First-principles data

Formula & Space group & Method & Result \\
\hline
AlTiZr & P6$_3$/mmc, No. 194 & r²SCAN & maximum local magnetic moment 1.36 μB; J$_s$ 0.16 T; magnitude of the spin polarization at the Fermi level 20 %; energy of the lowest non-ferromagnetic order relative to the ferromagnetic state 10 meV per magnetic atom \\
MoO$_6$Sr$_4$ & R-3c, No. 167 & r²SCAN & heat of formation -2.78 eV/atom \\